1. intermetallic Zr2PdAl3 in R-3m, #166: r²SCAN electron-phonon resistivity at 300 K 39 μΩ-cm
2. K2CaMgAs2 in P-4m2: TPSSh calculated direct band gap 1.996 eV